Computed values

Within DFT-PBEsol, BaHfSbP (space group Cm) is found to have a bulk modulus of 62 GPa.
Cs2Pb2I2Cl3Br (space group Amm2) (+5.4% shear strain between [100] and [001]) was studied in PET-OMat-S (machine-learned potential), where its min. optical phonon freq. at Γ (imag. as negative) equals 19.20 cm^-1.
Within GW (G0W0@r²SCAN), Li3BrICl (space group Cc) (-1.5% biaxial strain in the (100) plane) is found to have a calculated minimum vertical band gap of 6.994 eV.
Ti2Sn2Te3SSe4 (space group P1) was studied in DFT-HSE06 (remark: without LO-TO splitting), where its highest Γ-point phonon frequency equals 411 cm^-1.
Within DD-PBE0, HgZn2S3 (space group P6_3mc) is found to have a calculated minimum vertical band gap of 1.784 eV.
Within DFT-PBEsol, Ag2AlGaO4 (space group P-6m2) (2 + 2 superlattice) is found to have a VRH shear modulus G of 55.54 GPa, an E_VRH of 149.6 GPa and a polycrystalline Poisson's ratio ν (Hill average) of 0.347.
Within PET-OMAD-S (machine-learned potential), Al5GaSn (space group P4/mmm) is found to have a VRH shear modulus G of 10.12 GPa, an E_VRH of 28.84 GPa, an elastic constant C11 of 77.48 GPa, an elastic constant C12 of 66.36 GPa, an elastic constant C13 of 51.05 GPa and an elastic constant C33 of 83.50 GPa.
LiBeZrAu (space group F-43m) was studied in DFT-PBEsol, where its volume equals 15.0 Å^3/atom.
Within GW (G0W0@HSE06), Ga3AlP2Sb2 (space group Cmm2) is found to have a calculated minimum vertical band gap of 1.089 eV.
SrCa2PbTeSe3 (space group Pm) was studied in DFT-HSE06, where its min. optical phonon freq. at Γ (imag. as negative) equals 34.60 cm^-1.
Within DFT-r2SCAN, Ti4Zn (space group I4/mmm) (+2.4% biaxial strain in the (100) plane) is found to have a min. optical phonon freq. at Γ (imag. as negative) of 113.2 cm^-1.
SnPb3SSe3 (space group Pmm2) was studied in DFT-PBEsol, where its bulk modulus equals 51 GPa.